- tetragonal ZnF2, interstitial zinc (Zn_i): r2SCAN with HSE06 band edges number of unpaired electrons (q = +2) 0.00, number of unpaired electrons (q = +1) 1, number of unpaired electrons (q = 0) 0.00